First-principles data

- Ti5Al3 (space group I4/mcm): DFT-PBEsol average volume per atom 16.4 Å3/atom